Simulation summary

PBE0-D3(BJ)//ωB97X-D3(BJ) run on gas-phase dissociation Rh(hfac)(C2H4)2 → Rh(hfac)(C2H4) + C2H4, hfac: hexafluoroacetylacetonato (remark: not checked against measurements) finished: dissociation energy at 0 K = 1.81 eV
r2SCAN-D4//ωB97X-D3(BJ) run on the gas-phase dissociation Pd(hfac) → Pd + hfac, hfac: hexafluoroacetylacetonato (remark: not checked against measurements) finished: dissociation energy at 0 K = 3.40 eV
PBE0-D3(BJ)//ωB97X-D3(BJ) run on gas-phase dissociation ZnCl(NEtMe) → ZnCl + NEtMe (remark: not checked against measurements) finished: dissociation energy at 0 K = 2.73 eV
CCSD(T)//ωB97X-D3(BJ) run on Cl atom loss from gaseous Zn(GeH₃)Cl to form Zn(GeH₃) (remark: not checked against measurements) finished: dissociation energy at 0 K = 4.60 eV
B2GP-PLYP-D3(BJ)//ωB97X-D3(BJ) run on loss of OAc from Al(OAc)₂ to give Al(OAc) in the gas phase (remark: not checked against measurements) finished: dissociation energy at 0 K = 3.87 eV
r2SCAN-D4//ωB97X-D3(BJ) run on Br atom loss from gaseous Si₂Br₆ to form SiBr₃SiBr₂, parent molecule: hexabromodisilane (remark: not checked against measurements) finished: dissociation energy at 0 K = 3.69 eV
B2GP-PLYP-D3(BJ)//ωB97X-D3(BJ) run on O atom loss from gaseous PO(OH) to form P(OH) (remark: not checked against measurements) finished: dissociation energy at 0 K = 7.00 eV
PBE0-D3(BJ)//ωB97X-D3(BJ) run on the gas-phase dissociation RhF(NH2) → Rh(NH2) + F (remark: not checked against measurements; a ground state's spin is unsure) finished: dissociation energy at 0 K = 4.21 eV
r2SCAN-D4//ωB97X-D3(BJ) run on gas-phase dissociation BMe2(NHtBu) → BMe2 + NHtBu (remark: not checked against measurements) finished: dissociation energy at 0 K = 5.13 eV
CCSD(T)//ωB97X-D3(BJ) run on F atom loss from gaseous NbF₂Cl to form NbFCl (remark: not checked against measurements) finished: dissociation energy at 0 K = 5.86 eV
ωB97M-V//ωB97X-D3(BJ) run on the gas-phase dissociation Si(SiMe3)F3 → SiF3 + SiMe3 (remark: not checked against measurements) finished: dissociation energy at 0 K = 3.84 eV
r2SCAN-D4//ωB97X-D3(BJ) run on H atom loss from gaseous SnH₃(SH) to form SnH₂(SH) (remark: not checked against measurements) finished: dissociation energy at 0 K = 2.95 eV